{"formula": "orthorhombic C15H11NS", "sg": "Cmc2_1, orthorhombic", "xc": "r2SCAN+rVV10", "elastic stiffness C44 [GPa]": 4.8, "elastic stiffness C55 [GPa]": 2.7, "elastic stiffness C66 [GPa]": 7.8}